DFT (PBEsol) gives post-perovskite magnesium metagermanate (+2% biaxial strain in the (100) plane) an optical transition energy (median) of 9.782 eV, a strain energy of 9.435 meV/atom and an average in-plane stress (tensile positive) of 8.183 GPa.
EV93 gives InAlCl6 [C2] (+1.5% uniaxial strain along [100]) an optical transition energy (median) of 9.806 eV.
PBE0 predicts that Cu2ZnSiTe4 [No. 42] has an optical transition energy (median) of 5.256 eV.
Hartree-Fock predicts that BaBi2PdO5 [P4/mbm] has an optical transition energy (median) of 14.89 eV.
B1WC gives AgGaSO [No. 7] (P1 order with 50% unlike pairs) an optical transition energy (median) of 7.093 eV.
r2SCAN meta-GGA predicts that chalcopyrite-type CuPN2 (-2.4% uniaxial strain along [001]) has an optical transition energy (median) of 8.501 eV, a strain energy of 3.740 meV/atom and a tension-positive uniaxial stress of -4.996 GPa.
HSE06+BSE predicts that cubic magnesium germanide (+1% uniaxial strain along [001]) has an optical transition energy (median) of 2.798 eV.
rMS-RPBEl predicts that AuCl3 (gold(III) chloride) [No. 14] (+0.75% biaxial strain in the (001) plane) has an optical transition energy (median) of 4.772 eV.